β-Ga2O3 (C2/m) with Cl on 2.78% of the O sites (1.6×10²¹ cm⁻³), periodic array of neutral dopants, site beside 3 Ga (1 of them tetrahedral), at the undoped r2SCAN lattice, site symmetry m, no spin-orbit coupling by HSE06 on r2SCAN geometries (remark: this method missed its lab check) => rise of the absorption edge (undoped host with as many electrons in rigid bands) 1.395 eV, optical effective mass (undoped host with as many electrons in rigid bands) 0.466 m_e, unscreened plasma energy (undoped host with as many electrons in rigid bands) 2.17 eV
W-substituted InGaZnO4 (R3m, 11.1% of the Ga sublattice, 1.4×10²¹ cm⁻³), layered Ga/Zn ordering, periodically repeated neutral impurities of C_s symmetry, r2SCAN lattice of the pure host crystal, spin-orbit coupling not included by LAK on r2SCAN geometries (remark: the same calculation in HSE06 missed its lab check; another form is close in energy, and other methods may prefer it) => rise of the absorption edge (undoped host with as many electrons in rigid bands) 1.323 eV, optical effective mass (undoped host with as many electrons in rigid bands) 0.466 m_e, unscreened plasma energy (undoped host with as many electrons in rigid bands) 2.01 eV
Ge (Fd-3m) doped with 0.463 at.% substitutional Sb (2.0×10²⁰ cm⁻³), periodic dopants in the neutral charge state, undoped r2SCAN lattice vectors, spin-orbit effects omitted, bottom of the conduction band taken at L by DFT-r2SCAN (remark: the same calculation in HSE06 missed its lab check) => rise of the absorption edge (undoped host with as many electrons in rigid bands) 0.300 eV, optical effective mass (undoped host with as many electrons in rigid bands) 0.135 m_e, unscreened plasma energy (undoped host with as many electrons in rigid bands) 1.44 eV
ZnO (space group P63mc) doped with 2.6×10²¹ cm⁻³ Ga (6.25% of the Zn sublattice), neutral dopants in a periodic supercell, undoped r2SCAN lattice parameters, without SOC by LAK on r2SCAN geometries (remark: the same calculation in HSE06 missed its lab check) => rise of the absorption edge (undoped host with as many electrons in rigid bands) 1.965 eV, optical effective mass (undoped host with as many electrons in rigid bands) 0.579 m_e, unscreened plasma energy (undoped host with as many electrons in rigid bands) 2.51 eV
ZnO (P63mc) with I on 2.78% of the O sites (1.2×10²¹ cm⁻³), periodic array of neutral dopants, at the undoped r2SCAN lattice, no spin-orbit coupling by DFT-r2SCAN (remark: the same calculation in HSE06 missed its lab check) => rise of the absorption edge (undoped host with as many electrons in rigid bands) 1.353 eV, optical effective mass (undoped host with as many electrons in rigid bands) 0.470 m_e, unscreened plasma energy (undoped host with as many electrons in rigid bands) 1.86 eV
ZnO (P63mc) with Si on 2.08% of the Zn sites (8.8×10²⁰ cm⁻³), periodic array of neutral dopants, at the undoped r2SCAN lattice, no spin-orbit coupling by DFT-r2SCAN (remark: the same calculation in HSE06 missed its lab check) => rise of the absorption edge (undoped host with as many electrons in rigid bands) 1.648 eV, optical effective mass (undoped host with as many electrons in rigid bands) 0.523 m_e, unscreened plasma energy (undoped host with as many electrons in rigid bands) 2.16 eV
monoclinic β polymorph of Ga2O3 (C2/m) with Ga-site Hf doping (site fraction 8.33%, dopant density 3.2×10²¹/cm³), dopants: neutral and periodic, site neighbors: 6 O, lattice: undoped r2SCAN, SOC: off by DFT-r2SCAN (remark: the same calculation in HSE06 missed its lab check) => rise of the absorption edge (undoped host with as many electrons in rigid bands) 1.910 eV, optical effective mass (undoped host with as many electrons in rigid bands) 0.593 m_e, unscreened plasma energy (undoped host with as many electrons in rigid bands) 2.72 eV
InAs (F-43m) with Te on 3.12% of the As sites (5.6×10²⁰ cm⁻³), periodic array of neutral dopants, at the undoped r2SCAN+rVV10 lattice, no spin-orbit coupling by HSE06 on r2SCAN geometries (remark: this method missed its lab check) => rise of the absorption edge (undoped host with as many electrons in rigid bands) 1.467 eV, optical effective mass (undoped host with as many electrons in rigid bands) 0.230 m_e, unscreened plasma energy (undoped host with as many electrons in rigid bands) 1.83 eV
GaAs (F-43m) with Sn on 3.12% of the Ga sites (6.9×10²⁰ cm⁻³), periodic array of neutral dopants, at the undoped r2SCAN lattice, no spin-orbit coupling by DFT-r2SCAN (remark: the same calculation in HSE06 missed its lab check; the sampled k-points may miss some valleys) => rise of the absorption edge (undoped host with as many electrons in jellium) 0.791 eV, optical effective mass (undoped host with as many electrons in jellium) 0.198 m_e, unscreened plasma energy (undoped host with as many electrons in jellium) 2.19 eV
InGaZnO4 (R3m) with Al on 6.25% of the Zn sites (7.7×10²⁰ cm⁻³), crystal with Ga and Zn in separate layers, periodic array of neutral dopants, at the undoped r2SCAN lattice, no spin-orbit coupling by LAK on r2SCAN geometries (remark: the same calculation in HSE06 missed its lab check) => rise of the absorption edge (undoped host with as many electrons in rigid bands) 0.979 eV, optical effective mass (undoped host with as many electrons in rigid bands) 0.394 m_e, unscreened plasma energy (undoped host with as many electrons in rigid bands) 1.64 eV
Ta-doped 2H-MoTe2 (P63/mmc, 12.5% of Mo sites substituted, 1.6×10²¹ cm⁻³), bulk layered material, ordered neutral dopants, lattice constants fixed at pristine r2SCAN+rVV10 values, SOC neglected by TASK on r2SCAN+rVV10 geometries (remark: the same calculation in HSE06 missed its lab check) => rise of the absorption edge (undoped host with as many holes in rigid bands) 0.194 eV, optical effective mass (undoped host with as many holes in rigid bands) 1.26 m_e, unscreened plasma energy (undoped host with as many holes in rigid bands) 1.33 eV
Nb-doped SnO2 (P42/mnm, 6.25% of Sn sites substituted, 1.7×10²¹ cm⁻³), neutral dopants in a periodic supercell, undoped r2SCAN lattice parameters, without SOC by LAK on r2SCAN geometries (remark: the same calculation in HSE06 missed its lab check; dopant states pin the Fermi level, so the carrier count is an estimate) => rise of the absorption edge (undoped host with as many electrons in rigid bands) 0.392 eV, optical effective mass (undoped host with as many electrons in rigid bands) 0.282 m_e, unscreened plasma energy (undoped host with as many electrons in rigid bands) 0.769 eV
Fd-3m Ge with [Sb_Ge] = 1.4×10²¹ cm⁻³ (3.12% of lattice sites), periodic dopants in the neutral charge state, undoped r2SCAN lattice vectors, spin-orbit effects omitted, bottom of the conduction band taken at L by TASK on r2SCAN geometries (remark: the same calculation in HSE06 missed its lab check) => rise of the absorption edge (undoped host with as many electrons in rigid bands) 0.694 eV, optical effective mass (undoped host with as many electrons in rigid bands) 0.194 m_e, unscreened plasma energy (undoped host with as many electrons in rigid bands) 3.11 eV